compound & space group & case & functional & remark & result & experiment \\
\hline
In5P2As3 & C2 & (100) surface, 14.2 Å film & r2SCAN & - & electron affinity 3.78 eV & - \\
ordered Mg$_{0.5}$Cd$_{0.5}$Se$_{0.25}$Te$_{0.75}$ & Pmm2 & neutral $\mathrm{V_{Te}}$ (site 2 of 2), 32-atom supercell & TASK & - & calculated widest gap near the Fermi level 2.598 eV; calculated gap between filled and empty levels 2.598 eV & - \\
ScAgCuIn & F$\bar{4}$3m & (1 1 0) slab, 6.9 Å thick & PBEsol & - & work function 4.22 eV & - \\
Hg$_{4}$TeSO$_{8}$ & P2 & freestanding sheet, 2-layer & HSE06@PBE & - & calculated smallest direct gap 3.072 eV & - \\
BaPdCl4 & Pbcn & (010) surface, 12.4 Å film & HSE06 & - & surface energy 0.19 J/m2 & - \\
CuO$_{2}$Br & R$\bar{3}$m & (11$\bar{2}$0) slab, 7.9 Å thick & PBEsol & - & mean distance to the nearest neighbour 1.932 Å; distance between the film's outermost nuclei 6.383 Å; shortest distance between two atoms 1.857 Å & - \\
GdPdBi & - & thin (110)-oriented layer, thickness t ≈ 12 Å & HSE06 & - & work function 3.54 eV & - \\
ordered Sn$_{0.5}$Ge$_{2}$Si$_{0.5}$C & I$\bar{4}$ & - & HSE06 & - & energy of formation 0.49 eV/atom & - \\
SrMgPd$_{2}$ & R$\bar{3}$m & - & PBEsol & - & density of states within about 0.2 eV of the Fermi level 0.406 states/eV per atom; mean Fermi velocity 5.955 10⁵ m/s; shear modulus (Hill average) 25.92 GPa; Young's modulus (Hill average) 65.85 GPa; elastic constant C11 103.0 GPa; elastic constant C12 37.63 GPa & - \\
TiNbMo$_{2}$Al$_{12}$ & I4/mmm & neutral $\mathrm{Mo_{Al}}$ (next to 8 Al, 2 Nb and 2 Ti), 32-atom supercell & LDA & - & density of states within about 0.4 eV of the Fermi level 0.450 states/eV per atom & - \\
Sc$_{2}$Ga$_{3}$AlN$_{6}$ & C2/m & (1 0 0) slab, 4.5 Å thick & r2SCAN+SOC & - & surface energy 2.46 J/m2 & - \\
rock-salt neptunium nitride & - & (0 0 1) slab, 9.6 Å thick & r2SCAN & - & density of states within about 0.2 eV of the Fermi level 1.286 states/eV per atom; spin polarisation near the Fermi level 70.80 %; largest spin moment on one atom 3.531 μB & - \\
W$_{3}$Se$_{4}$STe & P1 & - & PET-OMat-S+D3(BJ) (machine-learned potential) & - & bulk modulus 55 GPa & - \\
cinnabar-type mercuric selenide & - & $\mathrm{Bi_{Hg}}$, substituted fraction x = 1/12 & HSE06 & - & calculated widest gap near the Fermi level 0.928 eV; calculated gap between filled and empty levels 0.000 eV & undoped HgSe (F-43m): band gap = 0.0 eV (zero-gap material) \\
Co5Ni4Cu2Ag & Cm & - & MACE-MPA-0 (machine-learned potential) & - & shear modulus (Hill average) 65.08 GPa; Young's modulus (Hill average) 172.9 GPa; highest zone-centre vibration of the computed cell 269.3 cm⁻¹; Poisson's ratio (Hill average) 0.329; longitudinal speed of sound in a polycrystal 5.316 km/s; transverse speed of sound in a polycrystal 2.686 km/s & - \\
ordered Hf$_{0.5}$Ti$_{0.5}$S$_{1.25}$Se$_{0.75}$ & Pm & neutral $\mathrm{V_{S}}$ (site 2 of 5), 24-atom simulation cell, with respect to the elemental phases & rVV10 & doubtful: the cell, or its vacuum, may be too small for this result & defect formation energy 3.19 eV & - \\
ScZrRuCo & P4mm & (1 1 0) slab, 6.7 Å thick & MACE-MPA-0 (machine-learned potential) & - & surface energy 1.78 J/m2 & - \\
SrNi2Si2N & I4/mmm & (100) surface, 5.7 Å film & PBEsol+DMFT & - & largest lasting moment of a d shell in the paramagnet 0.052 μB; largest instantaneous moment of a d shell 0.970 μB; mass enhancement of the quasiparticles 1.146 & - \\
V$_{12}$RuGe$_{3}$ & Pmmm & - & r2SCAN & - & lattice constant a 4.734 Å; lattice constant b 4.739 Å; lattice constant c 9.463 Å & - \\
ordered Mg$_{0.5}$Zn$_{0.5}$S & Pmc2$_{1}$ & (0 1 0) slab, 13.5 Å thick & HSE06 & - & calculated smallest direct gap 3.830 eV & - \\
LiScNiSi & F$\bar{4}$3m & $\mathrm{Pb_{Si}}$, substituted fraction x = 1/8 & r2SCAN & - & lattice constant a 5.996 Å; mean distance from the doped site to its 8 nearest neighbours 2.694 Å; change in volume per atom 2.975 % & - \\
Cd$_{2}$ZnHg$_{3}$S$_{3}$Se$_{3}$ & Cm & - & r2SCAN & - & onset of strong absorption (10 per μm) 2.090 eV; reflectance at 589 nm 25.59 %; refractive index at 589 nm 2.960; extinction coefficient at 589 nm 0.480; refractive index at 193 nm 1.817; extinction coefficient at 193 nm 1.692 & - \\
Tl2VClF5 & I4mm & - & PBEsol & - & energy of formation -2.15 eV/atom & - \\
ZrTiTe4 & P2/m & - & HSE06 & - & density of states within about 0.4 eV of the Fermi level 0.255 states/eV per atom & - \\